First-principles data

amorphous InGaZnO4 of low density (5.53 g/cm³), Zn atom (bonded to 4 O at 1.94 to 2.14 Å), defect-free, quenched sample 5 by r²SCAN with semicore states (remark: such values missed their lab check; a learned potential made the glass) → electric quadrupole interaction constant C_Q(⁶⁷Zn) -20.4 MHz